LDA+U predicts that a neutral Mn-site vacancy (VMn) in Li2CdMn3O8 in R-3m, rhombohedral (supercell size: 28 atoms) (remark: doubtful: the moment doesn't fit the electron count, so bands are partly filled on this k-mesh) has a calculated widest gap near the Fermi level of 0.571 eV and a calculated gap between filled and empty levels of 0.000 eV. PBE gives a neutral Al vacancy (next to 4 As) in Al3As2Sb in P3m1 (24-atom cell, from the pure elements) (remark: doubtful) a formation energy of 3.4 eV. revPBE predicts that the (10-10) surface of TiMoN2 in P-3m1, trigonal (thickness t = 9.8 Å) (remark: doubtful: it includes the strain energy of another functional's geometry) has a surface energy of 1.7 J/m2. PBEsol+D3(BJ) predicts that the (001) surface of tetragonal Cu2S (thickness t = 13.0 Å) (remark: doubtful: it includes the strain energy of another functional's geometry) has a surface energy of 1.1 J/m2. MACE-MPA-0+D3(BJ) (machine-learned potential) predicts that Se5S4 in P1, triclinic (remark: doubtful: it relaxed to a cell whose proportions differ from the given one's by over 8%) has a shear modulus (Hill average) of 6.57 GPa, a Young's modulus (Hill average) of 17.52 GPa, a highest zone-centre vibration of the computed cell of 319.6 cm⁻¹, an energy of mixing from Se and S in the P3121 structure of 39.12 meV/atom, a Poisson's ratio (Hill average) of 0.334 and a longitudinal speed of sound in a polycrystal of 2.748 km/s. LDA gives the (0001) surface of GaInO3 in R-3, rhombohedral (thickness t = 9.4 Å) an ionization energy of 6.8 eV. r²SCAN gives neutral Ge on the Si site (GeSi) in zinc-blende SiGe (supercell size: 32 atoms) a mean outward shift of the defect site's first shell of neighbours of 0.040 Å and a largest shift of a host atom of 0.040 Å. r2SCANh predicts that α-cristobalite GeO2 has a calculated band gap of 4.8 eV. Measurements on GeO2 (amorphous) find an optical gap of 5.63 eV.